DFT results

| formula | space group | method | energy width of the hyperbolic regime [eV] | chroma | CIE L* | redness (a*) | CIE 1976 colour parameter b* | smallest principal value of ħω_p [eV] |
|---|---|---|---|---|---|---|---|---|
| MgPd4Al3 | I4/mmm | r²SCAN | 0.00 | 46 | 82 | 9 | 45 | 7.65 |